DFT results

Calculations on Ge on In's site at the perfect screw dislocation in InP (F-43m) (Burgers vector 1/2⟨110⟩, line along ⟨110⟩, core structure: glide set, reconstructed with a double period, one defect per 16.7 Å of line) with r2SCAN (remark: this method missed its lab check in Si) yield a defect–dislocation binding energy for q = +1, positive for attraction of 0.31 eV. With r2SCAN, we obtain for interstitial As at the perfect 60° dislocation in Si (silicon) (Fd-3m, cubic) (Burgers vector 1/2⟨110⟩, line along ⟨110⟩, glide plane (111), core structure: glide set, with a 5/7 ring and its core atoms paired along the line, one defect per 15.4 Å of line) (remark: this method missed its lab check) a defect–dislocation binding energy for q = +1, positive for attraction of 3.14 eV and a defect–dislocation binding energy for q = -1, positive for attraction of 2.98 eV. Calculations on Ge on Al's site at the Sb core of the 90° Shockley partial in AlSb (aluminum antimonide) (F-43m, cubic) (Burgers vector 1/6⟨112⟩, line along ⟨110⟩, glide plane (111), core structure: glide set, with the double-period reconstruction, one defect per 17.5 Å of line) with HSE06 on r²SCAN geometries (remark: the same calculation in r2SCAN missed its lab check in Si; includes the potential of a charged line, which depends on the cell) yield a binding energy to the dislocation (positive = attractive) at a Fermi level 0.31 eV above the VBM of -0.03 eV and a binding energy to the dislocation (positive = attractive) at a Fermi level 1.01 eV above the VBM of 0.97 eV. With r2SCAN, we obtain for interstitial Cl at the perfect screw dislocation in Ge (Fd-3m) (Burgers vector 1/2⟨110⟩, line along ⟨110⟩, core structure: glide set, reconstructed with a double period, one defect per 16.1 Å of line) (remark: this method missed its lab check in Si; the clean core has a lower form, which was corrected for; the clean dislocation would itself be charged) a defect–dislocation binding energy for q = +1, positive for attraction of 2.50 eV. Calculations on P on As's site at the As core of the 30° Shockley partial in GaAs (gallium(III) arsenide) (F-43m, cubic) (Burgers vector 1/6⟨112⟩, line along ⟨110⟩, glide plane (111), core structure: glide set, with its core atoms paired along the line, one defect per 16.0 Å of line) with HSE06 on r²SCAN geometries (remark: the same calculation in r2SCAN missed its lab check in Si) yield a binding energy to the dislocation (positive = attractive) at a Fermi level 0.12 eV above the VBM of 0.11 eV and a binding energy to the dislocation (positive = attractive) at a Fermi level 0.93 eV above the VBM of 0.11 eV. Calculations on Si on P's site at the Ga core of the 90° Shockley partial in GaP (gallium(III) phosphide) (F-43m, cubic) (Burgers vector 1/6⟨112⟩, line along ⟨110⟩, glide plane (111), core structure: glide set, with the double-period reconstruction, one defect per 15.4 Å of line) with r2SCAN (remark: this method missed its lab check in Si; only the best place tried, as it's hardly bound or is repelled; includes the potential of a charged line, which depends on the cell) yield a binding energy to the dislocation (positive = attractive) for a mid-gap Fermi level, charge state +1 at the core and -1 in the bulk of 0.02 eV. With r2SCAN, we obtain for Be on Al's site at the As core of the perfect 60° dislocation in AlAs (aluminum arsenide) (F-43m, cubic) (Burgers vector 1/2⟨110⟩, line along ⟨110⟩, glide plane (111), core structure: glide set, with a 5/7 ring and a single period, one defect per 16.1 Å of line) (remark: this method missed its lab check in Si; includes the potential of a charged line, which depends on the cell) a binding energy to the dislocation (positive = attractive) at a Fermi level 0.41 eV above the VBM of 1.06 eV and a binding energy to the dislocation (positive = attractive) at a Fermi level 1.35 eV above the VBM of 0.04 eV. With HSE06 on r²SCAN geometries, we obtain for Cr on Si's site at the Si core of the basal 90° Shockley partial in SiC (silicon carbide) (P6_3mc, hexagonal) (4H polytype, Burgers vector 1/3⟨1-100⟩, line along ⟨11-20⟩, glide plane (0001), core structure: glide set, with the double-period reconstruction, one defect per 12.3 Å of line) (remark: the same calculation in r2SCAN missed its lab check in Si) a binding energy to the dislocation (positive = attractive) at a Fermi level 0.6 eV above the VBM of 1.49 eV and a binding energy to the dislocation (positive = attractive) at a Fermi level 2.91 eV above the VBM of 1.33 eV. With r2SCAN, we obtain for Hg on Zn's site at the perfect basal screw dislocation in ZnO (P63mc) (Burgers vector 1/3⟨11-20⟩, line along ⟨11-20⟩, core structure: shuffle set, in the middle of a six-membered ring, one defect per 12.9 Å of line) (remark: this method missed its lab check in Si) a defect–dislocation binding energy for q = 0, positive for attraction of 0.67 eV. With PBEsol, we obtain for Cr on Zr's site at the prismatic ⟨a⟩ edge dislocation in Zr (P63/mmc) (Burgers vector 1/3⟨11-20⟩, line along [0001], glide plane (1-100), one defect per 10.2 Å of line) (remark: the same calculation in r2SCAN missed its lab check in other metals) a binding energy to the dislocation (positive = attractive) of 0.65 eV. Calculations on Be on B's site at the perfect screw dislocation in BN (boron nitride) (F-43m, cubic) (b = 1/2⟨110⟩, u = ⟨110⟩, minimum-energy core found, linear defect density of one per 10.2 Å) with dielectric-dependent r²SCAN hybrid on r²SCAN geometries (remark: the same calculation in r2SCAN missed its lab check in Si) yield a defect–dislocation binding energy for q = -1, positive for attraction of 0.72 eV. Calculations on Ge on As's site at the As core of the 30° Shockley partial in BAs (boron arsenide) (F-43m, cubic) (Burgers vector 1/6⟨112⟩, line along ⟨110⟩, glide plane (111), core structure: glide set, with its core atoms paired along the line, one defect per 13.5 Å of line) with HSE06 on r²SCAN geometries (remark: the same calculation in r2SCAN missed its lab check in Si; includes the potential of a charged line, which depends on the cell) yield a binding energy to the dislocation (positive = attractive) at a Fermi level 0.12 eV above the VBM of 0.81 eV and a binding energy to the dislocation (positive = attractive) at a Fermi level 1.16 eV above the VBM of 0.81 eV. With r2SCAN, we obtain for interstitial Na at the Cd core of the Frank partial of interstitial type in CdTe (cadmium telluride) (F-43m, cubic) (b = 1/3⟨111⟩, ξ = ⟨110⟩, SF plane (111), best core geometry from the search, supercell length 18.5 Å per defect along the line) (remark: this method missed its lab check in Si; the core shifts or is rebuilt, so it depends on the defects' spacing; includes the potential of a charged line, which depends on the cell) a binding energy to the dislocation (positive = attractive) at a Fermi level 0.67 eV above the VBM of 0.52 eV and a binding energy to the dislocation (positive = attractive) at a Fermi level 1.15 eV above the VBM of 0.52 eV. Calculations on interstitial Ni at the threading edge (a-type) dislocation in GaN (gallium(III) nitride) (P6_3mc, hexagonal) (Burgers vector 1/3⟨11-20⟩, line along [0001], glide plane (1-100), core structure: 8 ring, one defect per 10.4 Å of line) with r2SCAN (remark: this method missed its lab check in Si; the clean core has a lower form, which was corrected for; the core shifts or is rebuilt, so it depends on the defects' spacing; an electronic state is unsure) yield a binding energy to the dislocation (positive = attractive) at a Fermi level 0.5 eV above the VBM of 4.49 eV and a binding energy to the dislocation (positive = attractive) at a Fermi level 2.03 eV above the VBM of 5.27 eV. Calculations on interstitial Pt at the 1/2⟨110⟩ 60° dislocation in Pt (platinum) (Fm-3m, cubic) (b = 1/2⟨110⟩, ξ ∥ ⟨110⟩, (111) glide plane, defect repeated periodically every 8.3 Å along the line) with RPBE on PBEsol geometries (remark: the same calculation in r2SCAN missed its lab check in other metals; may not be converged with the cell's size) yield a binding energy to the dislocation (positive = attractive) of 4.35 eV. With HSE06 on r²SCAN geometries, we obtain for Ti on C's site at the 90° Shockley partial in C (carbon) (Fd-3m, cubic) (Burgers vector 1/6⟨112⟩, line along ⟨110⟩, glide plane (111), core structure: glide set, with the double-period reconstruction, one defect per 10.1 Å of line) (remark: the same calculation in r2SCAN missed its lab check in Si) a defect–dislocation binding energy for q = 0, positive for attraction of 4.07 eV and a defect–dislocation binding energy for q = -1, positive for attraction of 4.90 eV.